Simulation summary

* clean TiN(100) surface, Al atom (bonded to H and 2 C, and to N of the surface) of intact adsorbed AlHMe2, adsorbate coverage of 0.86 per nm²: r²SCAN+rVV10 bond length Al-H 1.68 Å, bond length Al-C 1.98 Å, bond length Al-N (to the surface) 1.92 Å, height above the adsorbate-free surface's top heavy atom 1.9 Å
* clean AlN(10-10) surface, surface Al atom (bonded to H and 3 N; 0.1 Å above the adsorbate-free surface's top heavy atom; one of 2 alike) beside reacted Si2H6 (split into H4Si2 (on N) and 2 × H (on Al)), adsorbate coverage of 1.08 per nm²: r²SCAN+rVV10 (remark: other products may be lower) bond length Al-H 1.60 Å, shortest bond length Al-N 1.88 Å, longest bond length Al-N 1.98 Å